DFT results

Crystal	Space group	System	Theory	Remark	Result	experiment
CdCs2I6Sr	P-3m1	-	r²SCAN+rVV10	-	density 4.51 g/cm³; cohesive energy 2.87 eV/atom	-
MoNi2S5	P63/mmc	-	r²SCAN+rVV10	the magnetic order is undecided	largest atomic moment 0.35 μB; magnetisation 0.02 T; size of the spin polarisation at Fermi level 1 %; lead of parallel spins over the best other order -1 meV per magnetic atom	-
Cd2O5Sc2	C2/m	-	r²SCAN+rVV10	-	theoretical least direct gap 1.70 eV	-
CrNb8S8Ta7	P4mm	-	r²SCAN+rVV10	-	net magnetic moment 0.0 μB per atom	-
BiCoPb8Pd9Zr9	Imm2	-	GGA-PBEsol	-	density 10.38 g/cm³; energy above competing phases 69 meV/atom; states at Fermi level 0.31 per eV per atom	-
Hf2V	P-3m1	-	PBEsol+DMFT at 600 K with a fixed double counting	-	magnetic ions' share of the states at the poorer edge of the gap by DMFT, taken as 0 if there is no gap or a wide band sets it 0.00 %	-
B1 cadmium(II) selenide	-	-	r²SCAN+rVV10	-	formation energy -0.7 eV per atom	CdSe (P63mc): formation enthalpy -136 kJ/mol, or -0.7048 eV/atom
BeZrTe	P-3m1	-	r²SCAN	-	density 5.86 g/cm³; energy above competing phases 231 meV/atom; states at Fermi level 0.75 per eV per atom	-
AcAs	Fm-3m	-	G0W0 with spin-orbit coupling	-	theoretical band gap 0.4 eV	-
β-Ca2SiO4	P21/c	-	a learned potential, harmonic, on a structure that the potential relaxed and DFT didn't	-	lowest optical phonon at Γ (negative if imaginary) by a learned potential 102 cm⁻¹; highest phonon at Γ without the LO shift by a learned potential 1011 cm⁻¹; lowest phonon among the waves that double the cell (negative if imaginary) by a learned potential 60 cm⁻¹; most imaginary phonon (negative, or 0 if there is none) by a learned potential 0 cm⁻¹; top of the phonon spectrum by a learned potential 1091 cm⁻¹; mean phonon frequency by a learned potential 415 cm⁻¹	-
HfInPo	P4/nmm	-	r²SCAN+rVV10	-	volume 25 Å³ per atom	-
BiCdNa	Pnma	-	r²SCAN	-	formation energy -0.3 eV per atom	-
CaCoCrSe6V	Cm	-	r²SCAN	the magnetic order is undecided	net magnetic moment 0.4 μB per atom	-
MnCo3	Immm	(114) surface	r²SCAN	-	surface energy 2.4 J/m²	-
manganous sulfide	I4/m	-	HSE	-	largest atomic moment 4.28 μB; magnetisation 0.00 T; lead of parallel spins over the best other order -125.4 meV per magnetic atom	MnS (α, Fm-3m): ordered moment 5 μB (for Mn, low temperature, neutron diffraction)
Bi2S5	C2	-	r²SCAN+rVV10	-	net magnetic moment 0.0 μB per atom	-